Task: estimate the PBEsol on r2SCAN geometries result for N on O's site (0.7 Å outside the electrode's outer plane; nearest its centre are N at 0.0 Å, N at 1.4 Å and Ti at 2.0 Å) in a stack of monoclinic ZrO2(010) between TiN(001) electrodes with 5.5 more O per nm² (remark: atoms' shifts narrowly missed their lab check; one small model of the interface; includes a wider rearrangement of the stack; atoms move off their sites).
Answer: initial-state N 1s binding-energy shift caused by the defect (one atom 3.1 Å from the defect's centre) -0.25 eV, initial-state O 1s binding-energy shift caused by the defect (one atom 3.1 Å from the defect's centre) 0.20 eV, initial-state N 1s binding-energy shift caused by the defect (one atom 3.3 Å from the defect's centre) -0.13 eV and initial-state N 1s binding-energy shift caused by the defect (one atom 3.4 Å from the defect's centre) -0.11 eV

Q: What does DFT-PBEsol give for the band of the bend of OH bonded to two Hf and Mo (the lower in wavenumber of 2 such; 2 modes per cell) at the reacting site after the step N-H* + MoO2Cl2 → N-MoO2Cl* + HCl on monoclinic HfO2(001) after amination, bearing bridging NH2 at 3.8 nm⁻² and bridging OH at 3.8 nm⁻² (1.1 nm² cell) (remark: not checked against measurements; the product may have lower forms; less sure, as it couples to atoms that were held; rough, from few k-points)?
A: The infrared intensity (per cell, summed over both in-plane directions) is 150 km/mol.

Task: estimate the DFT-r2SCAN result for a Ga vacancy with added H near the interface of amorphous SiO2 on β-Ga2O3(-201) (2.5 Å into the β-Ga2O3 from interface 1) (remark: one site in one model; not checked against measurements).
Answer: binding energy (positive if bound) relative to a free H atom (charge -1 before and after) 4.29 eV, binding energy (positive if bound) relative to a free H atom (charge -2 before and after) 5.12 eV, binding energy (positive if bound) relative to a free H atom (Fermi level at mid-gap of β-Ga2O3) 4.82 eV and binding energy (positive if bound) relative to a free H atom (Fermi level at the CBM of β-Ga2O3) 3.79 eV

Q: What does rev-vdW-DF2 give for interstitial carbon just below the molybdenum (100) surface (1.3 C atoms/nm², most stable site 2.15 to 4.3 Å deep)?
A: The largest displacement of a host atom is 0.50 Å and the strain energy of the host lattice is 1.54 eV.

Task: estimate the PBEsol ΔSCF on r2SCAN+rVV10 geometries result for a C atom (in C4H10AlO; bonded to H, O and 2 C) of the adsorbed product of the step AlMe2(OiPr) → AlMe(OiPr)* + Me* on clean (0001) surface of β-Si3N4 (coverage 0.67 per nm²) (remark: not checked against measurements; the surface is metastable, as it has a lower form; the product may have lower forms).
Answer: core-level C 1s binding-energy shift (relative to C bonded to H, O and 2 C in gaseous AlMe2(OiPr)) 0.58 eV

Q: What does DFT-r2SCAN give for interstitial H in amorphous Sn-Zn-O with an Sn/Zn atomic ratio of 1/1 (mean over O sites bonded to 1 Sn + 3 Zn) (remark: a learned potential made the glass; not checked against measurements)?
A: The energy relative to the average O site (charge +1) is -0.07 eV.

Q: What does r2SCAN with a full core hole give for an O atom (neighbours Zn at 1.90 Å (which has 4 O), Zn at 1.98 Å (4 O), Zn at 2.04 Å (4 O), Zn at 2.05 Å (5 O)) in amorphous indium zinc oxide with an atomic In:Zn ratio of 1:3 (defect-free, quenched sample 5, 1 eV broadening, energy scale calibrated to ZnO's measured peak) (remark: such values missed their lab check; a learned potential made the glass)?
A: The onset of the O K-edge absorption (where the cross-section reaches 0.25 Mb) is 532.02 eV, the centroid of the O K-edge absorption (over 528 to 548 eV) is 538.70 eV, the peak energy of the O K-edge absorption (1st of 4 peaks) is 535.2 eV, the peak energy of the O K-edge absorption (2nd of 4 peaks) is 540.1 eV, the peak energy of the O K-edge absorption (3rd of 4 peaks) is 541.9 eV and the peak energy of the O K-edge absorption (4th of 4 peaks) is 546.8 eV.

Q: What does DFT-r2SCAN give for Ar trapped at a vacancy of Ti in TiC (Fm-3m) (Ar next to 5 Ti and 9 C, host C displaced off the lattice sites)?
A: The shortest Ar-Ti distance is 2.42 Å, the shortest Ar-C distance is 2.62 Å, the distance of Ar from the nearest ideal C site (a vacated one) is 0.34 Å and the distance of Ar from the nearest vacated Ti site is 1.8 Å.

Task: estimate the r2SCAN on HSE06 geometries result for the vacancy–C complex (VAs–CAs) in cubic GaAs (charge -1, spin 1/2, about C1 symmetry, nucleus: Ga with 4 As at 2.45 to 2.48 Å, 4.09 Å from the atom with the most spin) (remark: this charge is never the stable one; the isotropic part lacks core polarization; in a test radical the isotropic part was over 25% off the all-electron value).
Answer: isotropic ⁶⁹Ga hyperfine coupling a 164 MHz and axial ⁶⁹Ga hyperfine coupling b (A∥ = a + 2b) 6.26 MHz

Q: What does rev-vdW-DF2 on r2SCAN+rVV10 geometries give for one Ar atom in amorphous SnO2 (at one cell's bottleneck, in a ring of 5 Sn and 5 O atoms, centred 1.46 Å from the nearest atom of the undisturbed glass, closest contact Ar to O 2.46 Å) (remark: not checked against measurements; a learned potential made the glass; bonds of the glass change)?
A: The barrier to permeation (highest point of the easiest path through the glass, relative to the free gas) is 4.04 eV and the barrier to diffusion (highest point of the easiest path through the glass, relative to the lowest site) is 2.86 eV.

Q: What does harmonic transition-state theory on optB88-vdW//rev-vdW-DF2 give for SiH3OCH(CH3)2* → SiH2OCH(CH3)2* + H* on the Si/Ti-terminated C54-TiSi2(131) surface (lattice parameters a < b < c) (remark: the same calculation in rev-vdW-DF2 missed its lab check on barriers)?
A: The log10 of the backward rate constant in s⁻¹ (300 °C, per site at unit coverages) is 8.5 and the log10 of the reaction probability per collision from the gas (300 °C) is 0.0.

Q: What does DFT-r2SCAN give for a Zn atom (with a share of the trapped electrons; neighbours O at 2.05, 2.06 and 2.14 Å; nearest metal Zn at 2.42 Å; 3.67 Å from the defect) at interstitial H (charge -1; as a hydroxyl; nearest metals Zn at 2.3 Å, Zn at 2.3 Å, Zn at 2.4 Å, Zn at 2.6 Å and Zn at 2.9 Å) in amorphous gallium zinc oxide with an atomic Ga:Zn ratio of 1:5 (remark: such values missed their lab check; a learned potential made the glass; it may ionize in a larger cell; metals trap two of the electrons, and in HSE06 such forms are almost never as stable as charge +1; includes a lasting rearrangement of the glass)?
A: The quadrupole coupling C_Q of ⁶⁷Zn is 34.1 MHz and the field-gradient asymmetry η is 0.05.

Q: What does DFT-PBEsol give for polar orthorhombic (Pca21) ZrO2 with Sn on 6.25% of the cation sites ((111) film at 0% biaxial strain, one quasi-random Zr30Sn2O64 cell, lowest unconstrained path found for polarization reversal in 32 formula units) (remark: not checked against measurements)?
A: The switching barrier is 35.3 meV per formula unit.

Task: estimate the DFT-r2SCAN result for an O atom (bonded to 4 In; 3.78 Å from the defect) (the lower in coupling of 2 such) at interstitial H (charge -1; as a hydroxyl; nearest metals In at 2.4 Å, In at 2.7 Å, In at 2.7 Å, In at 2.8 Å and Zn at 2.8 Å) in amorphous indium zinc oxide with an atomic In:Zn ratio of 2:1 (remark: such values missed their lab check; a learned potential made the glass; the structure isn't a minimum in HSE06; it may ionize in a larger cell; metals trap two of the electrons, and in HSE06 such forms are almost never as stable as charge +1).
Answer: quadrupole coupling C_Q of ¹⁷O -1.53 MHz and field-gradient asymmetry η 0.81

Q: What does HSE06//r2SCAN+rVV10 give for the reaction Cl(g) → Cl(surface) on initially bare In0.5Ga0.5As(110), after adsorbing 2.7 Cl per nm² (1.46 nm² cell) (remark: r2SCAN+rVV10 missed its lab check on metals; a rebuilt layer, which a real surface needn't reach; the alloy is an ordered stand-in)?
A: The mean reaction energy (from zero up to this coverage) is -3.11 eV.

Q: What does optB88-vdW//rev-vdW-DF2 give for the reaction TaCp(NH)* → Ta(NH)* + (Cp)* on N-terminated ε-TaN(10-11) (remark: this method puts whole depositions too far uphill)?
A: The reaction energy (each species adsorbed separately) is 0.78 eV.

Task: estimate the B3LYP-D4/C-PCM result for the fourth intermediate in the aqueous oxidation of the Ge-Si bond of Ge(OH)3-SiH3 (a cluster model of SiGe) by peracetic acid with HF (3 further explicit waters, etchant at 1 mol/L, its parts already together, multistep oxidation; at this point: with the bond broken and nothing in its place).
Answer: Ge-Si distance (bond to the leaving group) 4.477 Å

Q: What does HISS give for a vacancy on an As site with Cl incorporated, near the interface of Al2O3 on In0.5Ga0.5As(001) with As termination (1.1 Å into the In0.5Ga0.5As from interface 1, the upper As-terminated (001) face of In0.5Ga0.5As against Al2O3) (remark: one site in one model; includes a wider rearrangement of the stack; its depth differs with its charge; not checked against measurements)?
A: The binding energy (positive if bound) relative to a free Cl atom (charge 0 before and after) is 3.87 eV.

Q: What does DFT-HSE06 give for interstitial Ar (Ar_i) in alpha-quartz GeO2 (P3121) (remark: the carriers may be the host's own; a lower state may be missing; this method missed its lab check)?
A: The lowest stable charge is 0.00 e.

Task: estimate the ωB97M-V/SMD//B3LYP-D4 with no outer waters result for the aqueous conversion of [WO(C6H4O2)(C6H5O2)2] (distorted octahedral, singlet, ligand bound by 4 phenolic O and 1 phenolic OH, protonated at coordinated phenolic O and phenolic O) to [WO(C6H4O2)(C6H5O2)2(H2O)] (octahedral, singlet, ligand bound by 4 phenolic O, protonated at phenolic O ×2) (balanced by liquid water; ligand, in any protonation state: catecholate) (remark: not checked against measurements).
Answer: standard Gibbs energy change at 25 °C 15.7 kJ/mol

Task: estimate the r2SCAN ΔSCF result for the Hf–C complex (HfAl–CO) in corundum (Al2O3) (charge -1, atom: Al with 1 C at 1.85 Å and 5 O at 1.88 to 2.07 Å, 1.9 Å from the defect) (remark: such values missed their lab check, which had only other elements).
Answer: core-level Al 2p binding-energy shift (relative to the perfect crystal) -1.67 eV, initial-state part of the Al 2p shift (relative to the perfect crystal) -1.36 eV and final-state (screening) part of the Al 2p shift (relative to the perfect crystal) -0.31 eV

Q: What does HSE06 ΔSCF on r2SCAN geometries give for an O atom (neighbours Ga at 1.84 Å (which has 4 O), Zn at 2.04 Å (3 O), Zn at 2.06 Å (4 O), Zn at 2.10 Å (5 O); 2.65 Å from the defect) at an O vacancy (charge 0; the missing O was bonded to 1 Ga and 2 Zn; nearest metals Ga at 1.5 Å, Zn at 1.6 Å, Zn at 2.5 Å, Ga at 3.2 Å and Ga at 3.5 Å) in amorphous Ga-Zn oxide (Ga:Zn = 5:1) (remark: not checked against measurements; a learned potential made the glass)?
A: The core-level O 1s binding-energy shift (relative to its element's mean in the defect-free film) is -0.10 eV.

Task: estimate the ωB97M-V/SMD//B3LYP-D4 result for the second transition state for breaking the Si-N bond between Si(NH2)3 and NH2 by F⁻ ion in water, in a cluster model of silicon nitride (no further explicit waters, etchant at 1 mol/L, associative path; at this point: Si-N breaks).
Answer: Si-N Wiberg bond order (bond to the leaving group) 0.10, intrinsic atomic orbital charge on the central Si 1.84 e and intrinsic atomic orbital charge on the leaving N -1.29 e

Task: estimate the r2SCAN+rVV10 result for SrHfO3 perovskite with 2 Nd on Sr sites and 1 strontium vacancy per 8 f.u. (lowest arrangement found, stress-free, space group Pm) (remark: not checked against measurements; 4f levels left out).
Answer: share of O in the valence band edge 0.94, share of Hf in the conduction band edge 0.78, share of Sr in the conduction band edge 0.10 and share of O in the conduction band edge 0.08